Computed values

Ti on Al's site in wurtzite AlSb in P63mc (in the growth that favours it most) was studied in r2SCAN+rVV10 with HSE06 band edges, where its formation energy with Fermi level at valence band top (charge +1) equals 1.39 eV, its formation energy with Fermi level at valence band top (charge 0) equals 1.71 eV and its formation energy with Fermi level at valence band top (charge -1) equals 2.64 eV.

Within DD-RSH-CAM, a missing sulfur atom in Ga2TeS2 in I41md is found to have a transition level above valence band (+2/0) of 0.78 eV, a transition level below conduction band (+2/0) of 2.70 eV, a transition level above valence band (0/-1) of 2.35 eV, a transition level below conduction band (0/-1) of 1.13 eV, a transition level above valence band (-1/-2) of 2.49 eV and a transition level below conduction band (-1/-2) of 0.99 eV.